First-principles data

Within binary-encounter-Bethe (BEB) theory on G0W0 levels//ωB97X-D3(BJ), gaseous BMe2(OSiH3) (name: dimethyl(siloxy)borane) (remark: not checked against measurements) is found to have a kiz (Maxwellian, Te = 2 eV) of 1.9e-16 m³/s, a kiz (Maxwellian, Te = 3 eV) of 2e-15 m³/s, a kiz (Maxwellian, Te = 5 eV) of 1.6e-14 m³/s and a kiz (Maxwellian, Te = 10 eV) of 9.1e-14 m³/s.
Au(111) + 4.6 Cl/nm² (adsorbed on the bare surface) (simulation cell with a 0.87 nm² cross-section parallel to the surface) was studied in RPBE//r2SCAN+rVV10 (remark: r2SCAN+rVV10 missed its lab check on level shifts), where its Φ equals 5.70 eV and its Δφ vs. the unmodified surface equals 0.71 eV.